## rutile GeO2 [P4_2/mnm, tetragonal], Pt on the Ge site, charge +1, spin 1/2, about D2h symmetry, nucleus: Ge with 6 O at 1.87 to 1.93 Å, 3.47 Å from the atom with the most spin, mean of 4 alike
HSE06 results
⁷³Ge quadrupolar coupling constant: 18.8 MHz
ηQ: 0.78
spin density integrated over the atom's Voronoi cell: -0.001 electrons
l = 1 component of the spin population in the atom's PAW sphere: -0.001 electrons